Simulation summary

| compound | space group | system | method | remark | result |
|---|---|---|---|---|---|
| Hf3Ti2S4Se6 | - | neutral Ti vacancy (next to 4 S and 2 Se) in a sheet, 30-atom cell | HSE06 | doubtful: the cell, or its vacuum, may be too small for this result | calculated largest energy gap near the Fermi level 1.030 eV |
| SrIrZnO5 | C2/c | gallium at the zinc position, 1 out of 4 | PET-OMat-S (machine-learned potential) | - | substitution energy -1.9 eV |
| Ba2CdSb2 | Ibam | neutral barium-site vacancy, 30 atoms per supercell | r2SCAN | - | average outward displacement of the defect's nearest neighbors -0.081 Å; max. displacement of host atoms 0.980 Å |
| NiV2O6 | C2/c | (001) surface, 10.6 Å film | PET-OMat-S (machine-learned potential) | - | surface energy per unit area 0.8 J/m2 |